Computed values

## Co5Pd2(001) surface [No. 12], 15.1 Å thick
DFT-HSE06 results
remark: doubtful: the cells may be in different spin or electronic states, so their differences needn't come from the stated change
largest spin moment on one atom: 2.306 μB

## Pt2Ge [P31m], Ga substituting for Pt (11-fold site), 1 in 18
DFT-HSE06 results
substitution energy: 0.5 eV

## Y2Ni3(110) surface [No. 64], 6.6 Å thick
DFT-HSE06 results
work function: 3.3 eV

## potassium chromium disulfide(10-10) surface [No. 164], 12.4 Å thick
SCAN results
calculated band gap: 1.4 eV

## Ruddlesden-Popper Ba2ZrO4 [No. 139], point defect Rh_Zr, 1/5 substitution
DFT-PBEsol results
net spin moment of the cell: 1 μB
largest spin moment on one atom: 0.463 μB

## NbRhNi4 [F-43m], Pd substituting for Rh, 1 in 4
DFT-r2SCAN results
substitution energy: -0.1 eV

## 1T-platinum disulphide [No. 164], point defect Ni_Pt, 1/9 substitution
r2SCAN+rVV10 results
lattice constant a: 3.529 Å
lattice constant c: 5.139 Å
mean distance from the doped site to its 6 nearest neighbours: 2.291 Å
change in volume per atom: -1.026 %

## manganese tetraboride, (010) film, roughly 11 Å in thickness, outermost B sites occupied by C
DFT-HSE06 results
remark: doubtful
net magnetic moment: 0.3 μB per atom